DFT results

Task: estimate the DFT (r2SCAN) result for BiNi2Hf2 in #127.
Answer: abs(C_Q) for Ni 14.8 MHz, highest pure quadrupole resonance frequency of nickel 7.58 MHz, bismuth electric field gradient (V_zz) -19.0 ×10²¹ V/m², η_Q(Bi) 0.00, abs(C_Q) for Bi 194 MHz and highest pure quadrupole resonance frequency of bismuth 32.3 MHz

Q: What does r²SCAN+rVV10 shifted to the HSE06 gap give for PaCs2TeI5 in #107?
A: The n_⊥c (λ = 589 nm) is 2.28 and the refractive index for 589 nm light polarised parallel to the c-axis is 2.51.

Q: What does r²SCAN+rVV10 give for Bi5SnY8 in #82?
A: The net magnetic moment μ is 0.36 μ_B/atom.

Task: estimate the r²SCAN+rVV10 result for PbGa2At6 in #146.
Answer: volume 42.9 Å³ per atom

Q: What does DFT (r2SCAN) give for SnV3S6 in P63/mcm?
A: The Bader partial charge averaged over Sn sites is 1.19 e, the Bader partial charge averaged over V sites is 1.46 e and the Bader partial charge averaged over S sites is -0.93 e.

Task: estimate the DFT (r2SCAN) result for BiIn2Ti5 in #139.
Answer: shortest In–In distance 2.97 angstrom, distance between the nearest titanium and bismuth atoms 2.97 angstrom and shortest Ti–Ti distance 2.97 angstrom

Q: What does r²SCAN shifted to the HSE06 gap give for Li2AmF6 in P-31m?
A: The long-wavelength refractive index is 1.57, the electronic dielectric constant is 2.47, the n(589 nm) is 1.59, the Δn (long-wavelength limit) is 0.035, the optical birefringence at 589 nm is 0.039 and the Abbe value is 34.

Task: estimate the DFT (r2SCAN) result for ScYTeO6 in #163.
Answer: r2SCAN gap without SOC 4.15 eV

Q: What does DFT (r2SCAN) give for MgRb2SiS4 in #70?
A: The r2SCAN gap without SOC is 3.59 eV.

Task: estimate the r²SCAN shifted to the HSE06 gap result for BeCs2O2 in #12.
Answer: long-wavelength refractive index 1.71, electronic dielectric constant 2.94, n(589 nm) 1.75, Δn (long-wavelength limit) 0.081, optical birefringence at 589 nm 0.099 and Abbe value 32

Task: estimate the DFT (r2SCAN) result for Ga2Pt4HfSc in #187.
Answer: D(E_F) 0.45 per eV per atom

Task: estimate the r²SCAN+rVV10 result for La6Bi2PTe3 in C2/m.
Answer: bismuth electric field gradient (V_zz) 4.05 ×10²¹ V/m², η_Q(Bi) 0.19, abs(C_Q) for Bi 41.3 MHz, highest pure quadrupole resonance frequency of bismuth 6.86 MHz, phosphorus electric field gradient (V_zz) -0.83 ×10²¹ V/m² and η_Q(P) 0.31